DFT results

- Ga4AlSb5 (F222), Si substituting for Sb (site 3 of 3), 1 in 15: hybrid DFT (HSE06) density of states within about 0.4 eV of the Fermi level 0.342 states/eV per atom
- tetragonal Y₂IrIn (P4/mmm, #123), neutral Ir-site vacancy, 32-atom supercell: DFT (r2SCAN) density of states within about 0.4 eV of the Fermi level 0.504 states/eV per atom
- triclinic Rh₂Pd₁₃ (P1̄, #2), substitutional Ag on the Rh site, 1-in-4 replacement: hybrid DFT (HSE06) density of states within about 0.4 eV of the Fermi level 0.623 states/eV per atom, spin polarisation near the Fermi level -69.44 %
- V3Al (Pm-3n), As substituting for Al, 25% As: hybrid DFT (HSE06) density of states within about 0.4 eV of the Fermi level 0.721 states/eV per atom, spin polarisation near the Fermi level -39.73 %, net spin moment of the cell 5.877 μB, largest spin moment on one atom 0.380 μB
- Ca2Ru2O7 (I41/amd): vdW-DF3-opt2 density of states within about 0.4 eV of the Fermi level 0.670 states/eV per atom
- rhombohedral Rh₂ZnSn₄ (R3̄m, #166), substitutional Ag on the Zn site, 1-in-4 replacement: AM05 density of states within about 0.4 eV of the Fermi level 0.431 states/eV per atom
- TaTi2Nb12 (I4/m): HSE03 density of states within about 0.4 eV of the Fermi level 1.248 states/eV per atom, energy of mixing from TiNb4 and TaNb4 in the I4/m structure 0.479 meV/atom
- triclinic Ba₅As₂ (P1̄, #2): vdW-DF3-opt2 density of states within about 0.4 eV of the Fermi level 0.982 states/eV per atom
- orthorhombic Sr₂Cu₃InSn₄ (C222, #21), substitutional Ca on the Sr site, 1-in-6 replacement: DFT (PBEsol) density of states within about 0.4 eV of the Fermi level 0.305 states/eV per atom
- monoclinic La₃Rh₂Pt₇ (C2/m, #12), neutral Pt-site vacancy (6-fold site), 36-atom supercell: optB88-vdW density of states within about 0.4 eV of the Fermi level 0.782 states/eV per atom
- fcc Au, As on a lattice site, 1-in-27 replacement: PBEsol+D3(BJ) density of states within about 0.4 eV of the Fermi level 0.284 states/eV per atom
- Au2GeSb (R-3m), neutral Sb vacancy, 28-atom cell: hybrid DFT (HSE06) (remark: doubtful: the cell's symmetry or starting geometry may have kept it from a lower structure) density of states within about 0.4 eV of the Fermi level 0.434 states/eV per atom